DFT results

Compound; Symmetry; Case; Method; Remark; Result; measured
m-HfO2 (001) slab in vacuum (P21/c, 6 cation layers); -; added O coverage of 2 per 26 Å² on each face, bound as peroxide; LDA on r2SCAN+rVV10 geometries; not checked against measurements; "surface formation energy (mean of both faces, relative to the crystal and free O2 at 0 K) 1.8 J/m²; E_form from bulk monoclinic P21/c and free molecular O2 at 0 K 506.9 meV per cation; peroxide formation energy per added O, referenced to the clean slab and O2 (negative = exothermic) -0.115 eV; abs(E_vac(top face) − E_vac(bottom face)) 0.00 eV"; -
free-standing (101) slab of tetragonal (P42/nmc) ZrO2 with 5 cation layers; -; clean surfaces, biaxial strain ε = -3%, indices of the 3.6 × 3.6 × 5.2 Å bulk cell; r2SCAN on r2SCAN+rVV10 geometries; not checked against measurements; "surface formation energy (mean of both faces, relative to the equally strained crystal) 1.2 J/m²; energy above the unstrained bulk P21/c phase 401.0 meV per cation; E_bulk(parent crystal, same strain) − E_bulk(monoclinic P21/c, unstrained) 86.1 meV per cation; abs(E_vac(top face) − E_vac(bottom face)) 0.01 eV"; -
freestanding (11-20)-oriented film of wurtzite ZnO (P63mc, 10 cation layers thick); -; per face and per 29 Å² cell: 1 O exchanged, each for 2 F; PBEsol on r2SCAN+rVV10 geometries; not checked against measurements; "surface formation energy (mean of both faces, relative to the crystal and free HF and H2O at 0 K) 0.6 J/m²; energy relative to the bulk wurtzite (P63mc) phase and free HF and H2O at 0 K 104.9 meV per cation; total-energy change per oxygen atom of the bare film replaced by 2 F, with uptake of HF and release of H2O (exothermic if negative) -0.852 eV; abs(E_vac(top face) − E_vac(bottom face)) 0.01 eV"; -
a free-standing (100) film of 5 cation layers cut from rutile (P42/mnm) TiO2; -; bare; PBEsol on r2SCAN+rVV10 geometries; not checked against measurements; "surface formation energy (mean of both faces) 0.8 J/m²; abs(E_vac(top face) − E_vac(bottom face)) 0.00 eV"; -
substrate-free Hf0.5Zr0.5O2 film 3 cation layers thick, cut parallel to the (100) plane of the antipolar Pbca crystal; -; indices in the a, b, c = 10.0, 5.2, 5.1 Å setting, Hf/Zr alternating plane by plane, adsorbate-free; PBEsol on r2SCAN+rVV10 geometries; "not checked against measurements; it may have no barrier to the lower form; only metastable"; "surface formation energy (mean of both faces) 2.1 J/m²; E − E(bulk monoclinic P21/c) 1205.2 meV per cation; abs(E_vac(top face) − E_vac(bottom face)) 0.20 eV"; -
unsupported 6-cation-layer slab model of the (0001) surface of α-Ga2O3 (corundum, R-3c); -; clean slab, indexed to a 5.0 × 5.0 × 13.4 Å bulk cell; r2SCAN on r2SCAN+rVV10 geometries; not checked against measurements; "surface formation energy (mean of both faces) 1.3 J/m²; energy relative to the bulk β (C2/m) phase 311.7 meV per cation; energy of the crystal that it was cut from relative to the bulk β (C2/m) phase 28.6 meV per cation; abs(E_vac(top face) − E_vac(bottom face)) 0.01 eV"; -
cobalt metal (Co); P63/mmc; (0001)-oriented surface, without surface reconstruction; LDA on rescaled PBEsol geometries; not checked against measurements; surface formation energy 2.8 J/m²; Co (phase not stated): mean surface energy = 2.282 J/m² (high temperature, printed temperature unit doubtful)
ZrSi2; Cmcm; (021) surface, outer planes as cut: Zr/Zr/Si/Si at depths of 0.0/0.3/0.9/1.3 Å, axes: 3.7 × 14.8 × 3.7 Å; r2SCAN+rVV10//rev-vdW-DF2; not checked against measurements; surface formation energy (at mid-range chemical potentials) 2.8 J/m²; -
niobium trialuminide (NbAl3); I4/mmm; (103)-oriented surface, outer planes as cut: Nb/Al/Al/Al at depths of 0.0/0.6/1.2/1.7 Å, axes: 3.8 × 3.8 × 8.6 Å; RPBE//rev-vdW-DF2; not checked against measurements; surface formation energy (at mid-range chemical potentials) 2.6 J/m²; -
scandium trialuminide (Al3Sc); Pm-3m; (210)-oriented surface, outer planes as cut: AlSc/Al2/AlSc/Al2 at depths of 0.0/0.9/1.8/2.7 Å; optB88-vdW//rev-vdW-DF2; not checked against measurements; surface formation energy (at mid-range chemical potentials) 1.7 J/m²; -
nickel disilicide (NiSi2); -; (335)-oriented surface, fluorite structure, unreconstructed, terrace ending in a whole Si-Ni-Si layer, vicinal to (111), lowest-energy edge termination in PBEsol at midway chemical potentials, whose least coordinated atom is Si with 5 neighbours, stoichiometric; r2SCAN+rVV10 on rescaled PBEsol geometries; not checked against measurements; surface formation energy 1.6 J/m²; -
8-cation-layer CeO2(110) slab (fluorite, Fm-3m) in vacuum; -; no adsorbates; one-shot HSE06 on r2SCAN+rVV10 orbitals and geometries; not checked against measurements; "surface formation energy (mean of both faces) 1.2 J/m²; energy relative to the bulk cubic (fluorite, Fm-3m) phase 377.7 meV per cation"; -